Simulation summary

Within r²SCAN+rVV10, a two-dimensional (2D) nanosheet of SnPO₃F (space group P2₁/c) (2 layers) is found to have an average nearest-neighbour interatomic distance of 1.627 Å, a geometric thickness (center to center of the outermost atoms) of 10.90 Å and an avg. interlayer spacing of 6.285 Å. The (100) surface of Rh₄Ir₅ (space group I4/mmm) (12.1 Å film) was studied in DFT-r2SCAN, where its average nearest-neighbour interatomic distance equals 2.622 Å, its geometric slab thickness excluding atomic radii equals 10.60 Å and its shortest interatomic contact equals 2.560 Å.